Calculated properties

sulfur impurity at the CSL Σ5 (210)[001] symmetric tilt boundary in fcc silver, 0.75 nm² per solute atom by RPBE (remark: the same calculation in r2SCAN missed its lab check) → segregation energy from a substitutional site in bulk Ag (negative if bound) (most stable site) -0.51 eV